Computed values

At the optB88-vdW level, triclinic Ge2Se3S [P1] (remark: doubtful: it includes the strain energy of another functional's geometry) shows an energy of mixing ΔE_mix (reference states: GeSe2 and GeS2, both in space group Fdd2) of 0.311 meV per atom.